Compound, Space group, Theory, Result
rhombohedral ordered LiCl₀.₇₅Br₀.₂₅, R3̄m, PBE, orientationally averaged effective hole mass (harmonic average) 0.892 mₑ; GH 18.89 GPa; Hill-averaged Young's modulus 46.91 GPa; second-order elastic constant C11 58.17 GPa; second-order elastic constant C12 18.16 GPa
hexagonal GaInSSe, P6₃mc, r2SCAN+D3(BJ), orientationally averaged effective hole mass (harmonic average) 0.301 mₑ